First-principles data

| formula | symmetry | case | theory | remark | result |
|---|---|---|---|---|---|
| Pt2Ta(110) slab | Immm, orthorhombic | 11.4 Å thick film | DFT-r2SCAN | - | N(E) within ~0.2 eV of EF 0.460 states/eV per atom |
| MoTa7(100) slab | I4/mmm, tetragonal | 9.2 Å thick film | r²SCAN+rVV10 | doubtful | N(E) within ~0.2 eV of EF 1.057 states/eV per atom |
| Ag2Au6Mn(001) slab | C2/m, monoclinic | 16.4 Å thick film | DFT-HSE06 | - | N(E) within ~0.2 eV of EF 0.262 states/eV per atom; spin polarisation near the Fermi level -7.58 %; maximum site-projected spin moment 4.596 μ_B |
| CuMnSrTe3(010) slab | P21/m, monoclinic | 8.3 Å thick film | DFT-r2SCAN | - | N(E) within ~0.2 eV of EF 0.318 states/eV per atom; spin polarisation near the Fermi level 96.14 %; maximum site-projected spin moment 4.242 μ_B |